Simulation summary

crystal	space group	case	method	remark	surface formation energy [J m⁻²]	observed
Ta5W4Pd	P4/mmm	(110) surface, 9.1 Å film	DFT-r2SCAN	-	2.8	-
In3Ga2Sn2 (110) surface	C2/m	9.1 Å film	DFT-r2SCAN	doubtful: it includes the strain energy of another functional's geometry	0.3	-
KAsSeO6	P312	(11-20) surface, 4.8 Å film	DFT-r2SCAN	-	0.4	-
PtNi3Cu2Al4	P3m1	(11-20) surface, 4.0 Å film	DFT-PBEsol	-	1.7	-
hexagonal hafnium diboride (10-11) surface	-	10.6 Å film	HSE03	doubtful: it includes the strain energy of another functional's geometry	3.2	-
Ag3Sn (100) surface	Imm2	4.7 Å film	DFT-PBEsol	-	0.8	-
Mg2Pd5Al (100) surface	Pbam	8.1 Å film	DFT-PBEsol	-	1.7	-
AuAl (0001) surface	P63/mcm	4.8 Å film	r2SCAN+SOC	-	1.0	-
hcp metallic silver (10-11) surface	-	8.8 Å film	BLYP	doubtful: it includes the strain energy of another functional's geometry	0.5	Ag (Fm-3m): mean surface energy 1.12 J/m² (at the melting point)
MgCd2S2Se (100) surface	Imm2	4.1 Å film	PBEsol+D3	doubtful: it includes the strain energy of another functional's geometry	0.6	-
ordered In0.5Ga0.5S0.5Se0.5 (100) surface	P2/m	18.9 Å film	DFT-PBEsol	-	0.4	-
CsHgFCl2	P21/m	(010) surface, 11.2 Å film	DFT (LDA)	doubtful: it includes the strain energy of another functional's geometry	0.2	-
LaScC (010) surface	Pmmn	4.6 Å film	vdW-DF3-opt1	doubtful: it includes the strain energy of another functional's geometry	1.0	-
Sc3NiC4 (100) surface	Immm	3.4 Å film	r2SCAN+rVV10	-	2.2	-
SrPd2Au4 (100) surface	I4/mmm	7.0 Å film	HISS	doubtful: it includes the strain energy of another functional's geometry	0.9	-
RbTlO (110) surface	C2/m	10.6 Å film	DFT-HSE06	-	0.2	-
L12 TiIr3	Pm-3m	(111) surface, 4.4 Å film	optB88-vdW	-	2.6	-
MgAg3ZnGa (100) surface	P21/m	7.4 Å film	DFT-r2SCAN	-	1.0	-
CdHgZn3Te5	R3m	(11-20) surface, 4.4 Å film	r2SCAN+D4	-	0.3	-
Ga2MnWO8	Cmmm	(010) surface, 10.0 Å film	PBEsol+U	doubtful: it includes the strain energy of another functional's geometry	0.4	-
HfZrO (11-20) surface	P3m1	6.5 Å film	DFT-PBEsol	-	2.1	-
Y5AgIn4 (110) surface	P4/mmm	10.0 Å film	BLYP	doubtful: it includes the strain energy of another functional's geometry	0.7	-
BaNi2Ge (10-10) surface	P63/mmc	3.6 Å film	DFT-PBEsol	-	1.4	-
LaZrCu (001) surface	Cmcm	12.3 Å film	PET-MAD-S 1.6 (machine-learned potential)	-	1.2	-
Hf3TaNi2 (110) surface	Fmm2	4.4 Å film	r2SCAN+rVV10	doubtful: it includes the strain energy of another functional's geometry	2.4	-
NiPS (010) surface	P21/c	10.9 Å film	DFT-HSE06	doubtful: it includes the strain energy of another functional's geometry	0.3	-
Fe4PdNi5 (110) surface	Pmmm	6.1 Å film	DFT (LDA)	doubtful: it includes the strain energy of another functional's geometry	2.8	-
Ta4NbW (110) surface	P4/mmm	6.9 Å film	DFT-PBEsol	-	2.7	-
Mn3Ga4 (10-11) surface	R-3m	10.6 Å film	DFT-PBEsol	-	1.7	-
CaHfIr	P4/nmm	(100) surface, 11.2 Å film	DFT-PBEsol	-	1.3	-
ScZrNi2 (110) surface	Fm-3m	4.5 Å film	DFT-r2SCAN	-	1.4	-
Pt2Pd2Ni5 (100) surface	C2/m	10.4 Å film	DFT-r2SCAN	doubtful: it includes the strain energy of another functional's geometry	2.2	-